Calculated properties

| crystal | symmetry | theory | result |
|---|---|---|---|
| Mg4Ga | Imma | r²SCAN | width of the energy range where the principal components of Re ε differ in sign 0.00 eV; average interband dielectric loss factor ε″ over the 800–2500 nm band 75 |
| YScAs | I4/mmm | r²SCAN | electric field gradient Vzz at As 1.65 ×10²¹ V/m²; (Vxx − Vyy)/Vzz at the As site 0.00; size of the As NMR quadrupolar coupling CQ 12.4 MHz; maximum arsenic nuclear quadrupole resonance (NQR) frequency 6.22 MHz |
| C6H5O3N | P2_1 | HSE06 | computed energy band gap 3.70 eV |
| Nb3VRu2 | Cmmm | r²SCAN | size of the Ru NMR quadrupolar coupling CQ 38.0 MHz; maximum ruthenium nuclear quadrupole resonance (NQR) frequency 11.4 MHz |
| Bi2MgMnS4Cl2 | C2/m | r²SCAN | volume 22.9 Å3/atom |
| Cs2RbMg2Br7 | I4/mmm | r²SCAN+rVV10 | electric field gradient Vzz at Cs -0.53 ×10²¹ V/m²; (Vxx − Vyy)/Vzz at the Cs site 0.00; size of the Cs NMR quadrupolar coupling CQ 0.044 MHz; maximum cesium nuclear quadrupole resonance (NQR) frequency 0.009 MHz; electric field gradient Vzz at Rb 0.30 ×10²¹ V/m²; (Vxx − Vyy)/Vzz at the Rb site 0.00 |
| LaPd2Bi2 | P4/nmm | r²SCAN+rVV10 | absorption cross section per particle volume (C_abs/V) for a small sphere immersed in water, 400 to 700 nm 19 μm²/μm³; absorption cross section per particle volume (C_abs/V) for a small sphere immersed in water, 700 to 1350 nm 7.3 μm²/μm³ |
| RbCrUO6 | P21/c | r²SCAN+U | size of the Cr NMR quadrupolar coupling CQ 38.0 MHz; maximum chromium nuclear quadrupole resonance (NQR) frequency 19.0 MHz |
| NaNdTe2 | R-3m | r²SCAN+rVV10 | E_form -1.58 eV/atom |
| ZrIrB4 | Pbam | r²SCAN | number of electrons in occupied 4d states per Zr atom 2.8; band center ε_4d − EF of occupied Zr states -4.42 eV; number of electrons in occupied 5d states per Ir atom 7.6; band center ε_5d − EF of occupied Ir states -4.82 eV; number of electrons in occupied 2p states per B atom 2.6; band center ε_2p − EF of occupied B states -6.09 eV |
| HfMn2Pd8 | C2/m | r²SCAN | magnitude of the spin contribution to the manganese magnetic moment in the presence of SOC 4.15 Bohr magnetons |
| AgHg5O6 | P-1 | r²SCAN+rVV10 | shortest Hg–O bond length 2.02 Å; shortest Ag–O bond length 2.11 Å |